Computed values

| Compound | Case | Theory | Remark | Result |
|---|---|---|---|---|
| a-HfO₂ slab with 6.7 surface OH per nm² | reaction Mo(cht)(CO)3 → Mo(cht)(CO)2* + CO (Mo(cht)(CO)3 = tricarbonyl(cycloheptatriene)molybdenum), 1.19 nm² surface unit cell | rev-vdW-DF2//r2SCAN+rVV10 | not checked against measurements; one patch of a glass that a learned potential made | ΔE, separated reactants → adsorbed products 0.29 eV; reaction energy including product desorption, relative to the separated reactants 0.50 eV; energy of desorption of the volatile product 0.21 eV |
| bare TiN(100) surface | reaction [C3H3N2]* + Ru(EtCp)2 → EtCp* + [C3H3N2]Ru(EtCp)* (Ru(EtCp)2 = bis(ethylcyclopentadienyl)ruthenium) at a full inhibitor layer of imidazole (bound by imidazole → C3H3N2* + ½ H2; 3.9 per nm²), 1.78 nm² surface unit cell | rev-vdW-DF2//r2SCAN+rVV10 | not checked against measurements; other bonds change too | ΔE, separated reactants → adsorbed products -0.24 eV |
| bare Cu(111) | reaction Ru(acac)2(CO)2 → Ru(acac)(CO)2* + acac* (Ru(acac)2(CO)2 = bis(acetylacetonato)dicarbonylruthenium) at a full inhibitor layer of aniline (bound by aniline → C6H6N* + ½ H2; 5.4 per nm²), less one molecule per cell,, 1.48 nm² cell | rev-vdW-DF2//r2SCAN+rVV10 | not checked against measurements; a product has no bond to the surface, and might desorb; a surface atom is drawn up, over an unknown barrier; the inhibitors move aside, over an unknown barrier | ΔE, separated reactants → adsorbed products 1.47 eV |
| a-Si₃N₄ slab terminated by NH₂ (4.3 nm⁻²) and NH (4.3 nm⁻²) | reaction N-H* + Ru(EtCp)(NC4H4) → N-Ru(EtCp)* + pyrrole (Ru(EtCp)(NC4H4) = (ethylcyclopentadienyl)(pyrrolyl)ruthenium), 1.16 nm² surface unit cell | r2SCAN+rVV10 | not checked against measurements; its edge-sharing tetrahedra may be unusually reactive; one patch of a glass that a learned potential made; the slab has a lower form | overall reaction energy, separated reactants to separated products (annealed surface) 0.75 eV |
| bare tungsten(110) | reaction Al(iBu)3 → Al(iBu)2* + iBu* (Al(iBu)3 = triisobutylaluminium) at a full inhibitor layer of (dimethylamino)trimethylsilane (bound by SiMe3(NMe2) → SiC5H14N* + ½ H2; 2.0 per nm²), less one molecule per cell,, 1.48 nm² surface unit cell | r2SCAN+rVV10 | not checked against measurements | ΔE, separated reactants → adsorbed products -2.11 eV |
| Si(100)-(2×1), with one OH and one H on each dimer, and every OH on the same side of the row | reaction Si-H* + MoCl5 → Si-MoCl4* + HCl, 1.18 nm² cell | optB88-vdW//r2SCAN+rVV10 | not checked against measurements | ΔE, separated reactants → adsorbed products -0.48 eV; reaction energy including product desorption, relative to the separated reactants -0.53 eV |
| non-crystalline RuO₂ skin on Ru(0001) carrying 3.8 OH groups per nm² (native oxide of ruthenium, modelled) | reaction Ru(chd)(CO)3 → RuC9H8O3* (in which its C bonds to the surface's O; Ru(chd)(CO)3 = tricarbonyl(1,3-cyclohexadiene)ruthenium), 1.57 nm² surface unit cell | rev-vdW-DF2//r2SCAN+rVV10 | not checked against measurements; its electronic state is in doubt; one patch of a glass that a learned potential made | ΔE, separated reactants → adsorbed products -1.17 eV |
| bare Ru(0001) | reaction RuO4 → RuO3* + O* at a full inhibitor layer of (dimethylamino)dimethyl(octyl)silane (bound by SiMe2(nOct)(NMe2) → SiC12H28N* + ½ H2; 1.9 per nm²), 1.57 nm² cell | optB88-vdW//r2SCAN+rVV10 | not checked against measurements; its electronic state is in doubt | ΔE, separated reactants → adsorbed products -4.92 eV |
| (0001)-oriented wurtzite ZnO with a hydroxyl-terminated surface carrying 5.6 bridged OH groups/nm² | reaction [C4H9S]* + MoO2Cl2 → Cl* + [C4H9S]MoO2Cl at a full inhibitor layer of butanethiol (bound by BuSH + OH* → C4H9S* + H2O; 5.5 per nm²), less one molecule per cell,, 1.44 nm² surface unit cell | optB88-vdW//r2SCAN+rVV10 | not checked against measurements; in the adsorbed product the ligand only bridges to the surface; other bonds change too; the polar slab has an unscreened field | ΔE, separated reactants → adsorbed products -0.65 eV |
| Si0.5Ge0.5(100)-(2×1), with one H on each dimer atom | reaction Ge-H* + SiCl4 → Ge-SiCl3* + HCl, 1.22 nm² cell | HSE06-D3(BJ)//r2SCAN+rVV10 | not checked against measurements; one random arrangement of the alloy; other bonds change too | ΔE, separated reactants → adsorbed products -0.17 eV; reaction energy including product desorption, relative to the separated reactants 0.03 eV; energy of desorption of the volatile product 0.19 eV |
| a-SiO₂ slab with 4.1 surface OH per nm² | reaction [C6H5O3P]H* + HfCl4 → [C6H5O3P]HfCl3* + HCl at a full inhibitor layer of phenylphosphonic acid (bound by PhPO3H2 + OH* → PC6H6O3* + H2O; 3.4 per nm²), 1.45 nm² surface unit cell | ωB97M-V//r2SCAN+rVV10 | not checked against measurements; a chelated product may be lower; one patch of a glass that a learned potential made; the slab has a lower form | reaction energy including product desorption, relative to the separated reactants -0.04 eV |
| Mo(110)-(2×1)-O (0.5 ML, threefold hollow sites) | reaction Ru(EtCp)2 → Ru(EtCp)* + EtCp* (Ru(EtCp)2 = bis(ethylcyclopentadienyl)ruthenium), 1.12 nm² surface unit cell | r2SCAN+rVV10 | not checked against measurements | adsorbed-product state energy with respect to the isolated reactants (with annealing of the surface) -0.83 eV |
| clean (001) surface of C54-TiSi₂ | reaction MoO2Cl2 → MoO2Cl* + Cl* at a full inhibitor layer of butylphosphonic acid (bound by BuPO3H2 → PC4H10O3* + H*; 3.8 per nm²), less one molecule per cell,, 1.57 nm² surface unit cell | optB88-vdW//r2SCAN+rVV10 | not checked against measurements; the slab has a lower form | ΔE, separated reactants → adsorbed products -3.34 eV |
| a-Al₂O₃ slab with 7.2 surface OH per nm² | reaction O-H* + SiMe2(NMe2)2 → O-SiMe2(NMe2)* + HNMe2 (SiMe2(NMe2)2 = bis(dimethylamino)dimethylsilane), 1.11 nm² surface unit cell | rev-vdW-DF2//r2SCAN+rVV10 | not checked against measurements; one patch of a glass that a learned potential made; the slab has a lower form | ΔE, separated reactants → adsorbed products -1.29 eV; energy of desorption of the volatile product 0.39 eV |
| hydroxylated monoclinic ZrO2(-111), with 4.5 bridging OH per nm², carrying the product of O-H* + Ru(cymene)(chd) → O-Ru(cymene)(chd·H)* | reaction Ru(cymene)(chd·H)* + H2 → Ru(chd·H)(H2)* + cymene (with the co-reactant's H-H bond parted), 1.33 nm² cell | rev-vdW-DF2//r2SCAN+rVV10 | not checked against measurements | reaction energy including product desorption, relative to the separated reactants 1.83 eV |
| bare Rh(111) | reaction SiMe3(NMe2) → SiMe3* + NMe2* (SiMe3(NMe2) = (dimethylamino)trimethylsilane), 0.99 nm² cell | optB88-vdW//r2SCAN+rVV10 | not checked against measurements; its electronic state is in doubt; r2SCAN+rVV10's magnetism here may be an artefact | ΔE, separated reactants → adsorbed products -1.54 eV |